Calculated properties

| compound | symmetry | case | theory | result |
|---|---|---|---|---|
| orthorhombic iron monoboride (FeB) | No. 63 | (111) facet, top layer B, then Fe | r2SCAN | change in distance of the outermost B atoms from the slab midplane on relaxation -0.02 Å |
| monoclinic Zn3Mn3O8(20-1) | No. 12 | top layer a half layer of Zn, then Zn and O | r2SCAN | change in distance of the outermost Zn atoms from the slab midplane on relaxation -0.13 Å |
| monoclinic La2Cu2O5(001) | No. 15 | top layer Cu, then CuO2 | r2SCAN | change in distance of the outermost Cu atoms from the slab midplane on relaxation -0.26 Å |
| perovskite yttrium chromite(001) | - | top layer O, then 2 O and Y | r2SCAN+U | change in distance of the outermost O atoms from the slab midplane on relaxation -1.43 Å |